First-principles data

Nb₃I₇Cl (P3m1) / r2SCAN+rVV10 / electron DOS mass mde 8.2 mₑ / conduction-band effective DOS at 300 K 5.8e+20 per cm³ / energy distance to the next-lowest conduction band with the same spin orientation 0.16 eV / hole effective mass 2.2 mₑ / mh* (DOS) 3.9 mₑ / valence band effective density of states Nv at 300 K 2e+20 per cm³
BaPd2PtAs2 (I4/mmm) / r2SCAN / wavelength of the dip in reflectivity 630 nm / reflectance at the dip minimum 34 %
BaCuBi (P6₃/mmc) / r2SCAN+rVV10 / stiffness coefficient c11 97.9 GPa / stiffness coefficient c12 31.1 GPa / stiffness coefficient c13 24.3 GPa / stiffness coefficient c33 64.1 GPa / stiffness coefficient c44 28.9 GPa
BiCrPaO6 (P-31c) / r2SCAN / electron effective mass in the ab plane 12 mₑ / electron m* (∥ c) 7.3 mₑ
α-PbO2-type manganese(II) fluoride / r2SCAN+U / critical temperature for antiferromagnetic order 61 K / mean-field ordering temperature 79 K / paramagnetic Curie temperature θp -68 K / energy span of the magnon dispersion 8.7 meV / maximum spin wave speed c_max 2.9 km/s [experimental value: MnF2 (body-centred tetragonal, P42/mnm): Curie-Weiss temperature = -82 K; MnF2 (rutile, P42/mnm): Néel temperature = 67.46 K (inelastic neutron scattering)]
Sr₂Ag₉Zn₆ (P6/mmm) / r2SCAN / ε2^inter(0.5 eV) 69 / ε2^inter(0.75 eV) 50 / ε2^inter(1 eV) 33 / ε2^inter(1.25 eV) 18 / ε2^inter(1.5 eV) 12 / ε2^inter(2 eV) 9.2
BaCaZn (P4/nmm) / r2SCAN+rVV10 / Vzz at the Ba nucleus -4.83 ×10²¹ V/m² / asymmetry parameter η of the Ba EFG tensor 0.00 / Ba quadrupolar coupling constant CQ (absolute value) 27.5 MHz / highest NQR transition frequency for Ba 13.8 MHz / Vzz at the Ca nucleus 0.98 ×10²¹ V/m² / asymmetry parameter η of the Ca EFG tensor 0.00
Sc₆O (Pnma) / r2SCAN / max. atomic-sphere spin moment ms 0.25 Bohr magnetons / energy of the lowest competing magnetic order relative to the lowest altermagnetic order -17 meV per magnetic atom
TiRhZn (P4mm) / r2SCAN / max. atomic-sphere spin moment ms 0.62 Bohr magnetons
LiPa₅S₈ (C2) / r2SCAN / number of 6d electrons per protactinium atom in filled states 2.6 / number of 5f electrons per protactinium atom in filled states 1.9 / DOS-weighted average of E − EF over occupied Pa 5f states -1.25 eV / number of 3p electrons per sulfur atom in filled states 4.3 / DOS-weighted average of E − EF over occupied S 3p states -4.71 eV
CsCoOsP₂ (I4̄m2) / r2SCAN / N(EF) including spin-orbit coupling 0.32 per eV per atom
AgCd₃Cl₈ (C2/m) / r2SCAN+rVV10 / net magnetization 0.0 μB per atom